Compound	System	Theory	Remark	Result
bare W(110)	reaction HfCl4 → HfCl3* + Cl* at a full inhibitor layer of CF3COOH (bound by CF3COOH → C2OF3* + O* + ½ H2; 3.4 per nm²), 1.48 nm² cell, gas at 10 Pa	transition-state theory on r²SCAN+rVV10	not checked against measurements; from a constrained structure, not a true saddle; with estimated vibrations	Arrhenius activation energy of the reaction from the adsorbed state (250 °C) 0.05 eV; log10 of the prefactor of the reaction from the adsorbed state in s⁻¹ (250 °C) 13.1; log10 of the rate constant of the reaction from the adsorbed state in s⁻¹ (250 °C) 12.6; log10 of the reverse rate constant in s⁻¹ (250 °C) 6.8; log10 of the forward rate per site in s⁻¹, ignoring the reverse reaction (250 °C) 4.1
In-Ga-Zn oxide (amorphous, 2:1:2 metal atomic ratio)	O atom (neighbours Ga at 1.87 Å (which has 3 O), Zn at 2.01 Å (4 O), In at 2.22 Å (5 O), Ga at 2.23 Å (5 O); 2.87 Å from the defect) at an O vacancy (charge +1; the missing O was bonded to 2 Ga and 1 Zn; nearest metals Ga at 1.7 Å, Zn at 2.0 Å, Ga at 2.3 Å, Zn at 3.0 Å and In at 3.1 Å)	LAK on r²SCAN geometries	not checked against measurements; a learned potential made the glass; it may ionize in a larger cell; this form is never the stable one in HSE06	isotropic ¹⁷O hyperfine coupling -77.7 MHz; principal ¹⁷O hyperfine value (smallest in size) -68.8 MHz; principal ¹⁷O hyperfine value (middle in size) -68.8 MHz; principal ¹⁷O hyperfine value (largest in size) -95.6 MHz